Simulation summary

Zn at an Ru site in a-Ru₅₀Zr₅₀, mean over sites; PBEsol on r2SCAN geometries (remark: not checked against measurements; a learned potential made the glass; sites were chosen for an easy hop of the host's atom); jump barrier into an adjacent ruthenium vacancy: 1.00 eV